Relaxed structures from a DFT study of the ligand transfer F* + Ga(NMe2)3 → NMe2* + GaF(NMe2)2, which hands NMe2 to a top Ga atom (originally bonded to 3 F and 2 O) on fluorinated β-Ga2O3(010), with 11.6 F per nm²

They can include metastable forms and reference structures, such as a clean host or a free molecule. Learned potentials proposed many of the starting structures, and made any amorphous part.

A slab (C6F32Ga49H18N3O56), relaxed in r2SCAN+rVV10 with the first 48 atoms held:
164
Lattice="11.595 0 0 -2.9132 11.8541 0 0 0 27.5" pbc="T T F"
F 0.421 1.846 6.002
F 6.207 1.847 6.006
F 2.45 10.017 6.001
F 8.243 10.016 6
F 1.438 5.93 6.186
F 7.235 5.929 6.186
F 4.337 5.929 6.371
F 10.134 5.93 6.371
Ga 0.072 5.023 7.224
Ga 5.868 5.022 7.224
Ga 2.802 6.839 7.224
Ga 8.6 6.838 7.224
F 1.545 0.019 7.572
F 7.342 0.02 7.572
Ga 1.18 1.976 7.566
Ga 6.975 1.976 7.567
O 1.456 3.825 7.609
F 4.438 3.794 7.647
O 7.253 3.825 7.608
F 10.237 3.793 7.646
O 1.418 8.035 7.608
O 7.216 8.034 7.609
F -1.565 8.067 7.646
F 4.232 8.066 7.645
Ga 1.692 9.885 7.566
Ga 7.489 9.884 7.566
F 1.327 11.842 7.574
F 7.126 11.844 7.573
O 0.003 5.939 8.832
O 2.871 5.923 8.832
O 5.801 5.938 8.832
O 8.669 5.922 8.832
O 2.711 2.022 8.922
O 8.508 2.022 8.923
Ga 2.882 4.02 8.894
Ga 8.68 4.019 8.893
Ga -0.009 7.841 8.893
Ga 5.79 7.84 8.894
O 0.161 9.838 8.921
O 5.959 9.839 8.92
Ga 4.268 1.071 9.055
Ga 10.066 1.071 9.054
O 0.104 1.823 9.086
O 5.9 1.823 9.087
O 2.77 10.037 9.085
O 8.567 10.038 9.085
Ga -1.396 10.79 9.053
Ga 4.402 10.79 9.053
Ga -0.035 4.842 10.312
Ga 5.758 4.848 10.327
Ga 2.905 7.02 10.311
Ga 8.717 7.011 10.319
O 4.152 3.972 10.38
O 9.953 3.965 10.373
O -1.281 7.905 10.376
O 4.519 7.887 10.374
O 1.541 3.849 10.472
O 7.33 3.84 10.471
O 1.338 8.029 10.47
O 7.138 8.002 10.462
O 4.269 0.087 10.625
O 10.067 0.058 10.585
Ga 1.349 1.863 10.561
Ga 7.124 1.851 10.565
Ga 1.526 10.028 10.568
Ga 7.33 10.001 10.555
O -1.389 11.808 10.576
O 4.414 11.797 10.582
O 0.045 5.884 11.839
Ga 2.989 4.083 11.909
Ga 8.766 4.068 11.883
O 5.861 5.84 11.884
O 2.797 6.003 11.85
O 8.611 5.982 11.854
Ga -0.101 7.806 11.893
Ga 5.713 7.757 11.877
O 2.797 2.081 12.005
O 8.59 2.077 11.982
O 0.088 9.8 11.995
O 5.891 9.763 11.973
Ga 10.172 1.083 12.122
O 5.969 1.943 12.096
O 0.176 1.97 12.074
O 2.685 9.939 12.091
O 8.516 9.889 12.063
Ga -1.487 10.788 12.111
Ga 4.319 10.762 12.113
Ga 4.362 1.061 12.231
Ga 0.032 4.855 13.348
O 4.478 7.746 13.344
O 4.147 4.15 13.422
O 9.998 4.107 13.367
Ga 5.808 4.817 13.43
Ga 2.825 7.05 13.353
Ga 8.625 6.984 13.387
O -1.34 7.743 13.382
O 1.585 3.927 13.51
O 7.397 3.904 13.544
O 1.252 7.958 13.507
O 7.086 7.957 13.494
Ga 7.238 9.931 13.532
O 1.449 0.019 13.6
Ga 1.478 1.923 13.555
Ga 7.264 1.871 13.551
Ga 1.438 10.01 13.606
O 4.398 11.821 13.61
O 7.224 11.827 13.599
O 4.333 0.054 13.8
F 3.023 9.598 14.721
F -0.122 2.136 14.773
F 5.797 2.059 14.8
O 8.685 2.093 14.839
F 6.036 6.002 14.831
O -0.001 9.746 14.85
F 8.785 9.701 14.825
O 2.867 2.157 14.877
Ga 8.903 3.949 14.866
F 0.093 5.903 14.852
F 8.65 5.934 14.89
F 2.844 6.016 14.869
Ga -0.221 7.896 14.866
Ga 5.549 7.878 14.859
O 5.856 9.708 14.875
Ga 2.987 4.033 14.973
Ga 10.057 0.886 15.202
Ga -1.402 10.937 15.184
Ga 4.459 10.876 15.201
Ga 4.268 1.041 15.488
F 4.725 4.205 15.968
F 11.548 0.01 16.077
F 3.046 11.582 16.129
F -0.222 11.842 16.297
F 5.835 11.832 16.264
F 4.795 7.678 16.44
F 9.485 4.086 16.521
F -0.692 7.683 16.541
H 0.226 3.633 16.814
H 1.336 2.242 16.853
H 6.619 2.364 16.909
N 2.286 4.136 16.895
H 1.106 5.904 16.928
C 1.155 3.244 17.235
H 2.837 6.164 17.261
N 4.62 1.76 17.373
C 1.989 5.497 17.421
Ga 4.028 3.625 17.614
C 6.077 1.878 17.717
H 6.503 0.893 17.879
H 6.571 4.815 18.015
H 1.031 3.204 18.323
H 2.916 0.946 18.366
H 1.445 11.778 18.418
C 3.998 0.953 18.46
H 1.779 5.435 18.491
H 5.726 6.28 18.523
H 6.173 2.465 18.634
C 5.967 5.248 18.814
N 4.776 4.444 19.067
H 4.281 1.383 19.426
H 6.591 5.282 19.716
H 3.645 6.024 19.953
C 3.97 4.989 20.139
H 3.079 4.38 20.31
H 4.545 4.993 21.074

A slab (C2F31Ga48H6NO56), relaxed in r2SCAN+rVV10 with the first 48 atoms held:
144
Lattice="11.595 0 0 -2.9132 11.8541 0 0 0 27.5" pbc="T T F"
F 0.421 1.846 6.002
F 6.207 1.847 6.006
F 2.45 10.017 6.001
F 8.243 10.016 6
F 1.438 5.93 6.186
F 7.235 5.929 6.186
F 4.337 5.929 6.371
F 10.134 5.93 6.371
Ga 0.072 5.023 7.224
Ga 5.868 5.022 7.224
Ga 2.802 6.839 7.224
Ga 8.6 6.838 7.224
F 1.545 0.019 7.572
F 7.342 0.02 7.572
Ga 1.18 1.976 7.566
Ga 6.975 1.976 7.567
O 1.456 3.825 7.609
F 4.438 3.794 7.647
O 7.253 3.825 7.608
F 10.237 3.793 7.646
O 1.418 8.035 7.608
O 7.216 8.034 7.609
F -1.565 8.067 7.646
F 4.232 8.066 7.645
Ga 1.692 9.885 7.566
Ga 7.489 9.884 7.566
F 1.327 11.842 7.574
F 7.126 11.844 7.573
O 0.003 5.939 8.832
O 2.871 5.923 8.832
O 5.801 5.938 8.832
O 8.669 5.922 8.832
O 2.711 2.022 8.922
O 8.508 2.022 8.923
Ga 2.882 4.02 8.894
Ga 8.68 4.019 8.893
Ga -0.009 7.841 8.893
Ga 5.79 7.84 8.894
O 0.161 9.838 8.921
O 5.959 9.839 8.92
Ga 4.268 1.071 9.055
Ga 10.066 1.071 9.054
O 0.104 1.823 9.086
O 5.9 1.823 9.087
O 2.77 10.037 9.085
O 8.567 10.038 9.085
Ga -1.396 10.79 9.053
Ga 4.402 10.79 9.053
Ga -0.035 4.848 10.32
Ga 5.762 4.853 10.325
Ga 2.908 7.013 10.321
Ga 8.706 7.007 10.324
O 4.159 3.971 10.375
O 9.953 3.971 10.374
O -1.286 7.89 10.374
O 4.516 7.89 10.374
O 1.538 3.85 10.465
O 7.333 3.849 10.474
O 1.336 8.011 10.465
O 7.136 8.012 10.473
O 4.267 0.067 10.595
O 10.061 0.059 10.588
Ga 1.343 1.853 10.555
Ga 7.133 1.858 10.569
Ga 1.531 10.008 10.555
Ga 7.337 10.003 10.569
O -1.393 11.793 10.594
O 4.408 11.801 10.587
Ga 2.982 4.076 11.887
Ga 8.781 4.07 11.89
O 0.058 5.874 11.86
O 5.865 5.875 11.869
O 2.815 5.988 11.86
O 8.604 5.985 11.868
Ga -0.109 7.785 11.887
Ga 5.689 7.791 11.891
O 2.784 2.087 11.971
O 8.579 2.088 11.988
O 0.09 9.774 11.971
O 5.89 9.772 11.988
Ga 4.354 1.085 12.146
Ga 10.148 1.082 12.129
O 0.158 1.966 12.064
O 5.96 1.965 12.091
O 2.716 9.894 12.063
O 8.509 9.896 12.091
Ga -1.48 10.776 12.147
Ga 4.321 10.778 12.128
O 4.219 4.111 13.377
O 10.009 4.12 13.372
Ga 0.047 4.872 13.397
Ga 5.849 4.868 13.402
Ga 2.827 6.99 13.398
Ga 8.62 6.992 13.402
O 4.46 7.74 13.372
O -1.346 7.75 13.376
Ga 1.419 1.915 13.535
O 1.605 3.924 13.514
O 1.268 7.936 13.514
Ga 1.455 9.945 13.536
O 1.452 0.015 13.633
O 7.265 0.004 13.62
O 10.118 0.002 13.621
Ga 7.217 1.904 13.58
O 7.394 3.903 13.553
O 7.075 7.956 13.552
Ga 7.253 9.956 13.58
O 1.424 11.846 13.632
O 2.841 2.092 14.796
F -0.121 2.167 14.787
F 2.995 9.691 14.784
O 0.032 9.769 14.797
F 5.64 2.085 14.852
O 8.651 2.109 14.852
Ga 3.115 3.939 14.869
Ga 8.93 3.953 14.886
F 0.078 5.948 14.882
F 2.795 5.913 14.882
F 5.883 5.941 14.892
F 8.586 5.919 14.892
Ga -0.241 7.922 14.869
Ga 5.539 7.907 14.886
O 5.819 9.751 14.853
F 8.828 9.775 14.85
Ga 10.036 0.918 15.234
Ga 4.434 10.942 15.233
Ga 4.197 0.86 15.271
Ga -1.323 11.003 15.273
F 11.48 0.064 16.119
F 2.995 11.794 16.118
F 8.691 0.004 16.281
F 3.722 4.033 16.506
F 9.678 4.086 16.459
F -0.849 7.829 16.506
F 4.79 7.775 16.459
N 2.897 0.003 16.566
H 1.739 1.769 16.871
H 1.143 10.092 16.867
C 2.295 1.043 17.453
C 0.591 10.818 17.451
H 3.08 1.559 18.01
H -0.192 10.304 18.011
H 1.621 0.556 18.159
H 1.269 11.305 18.153
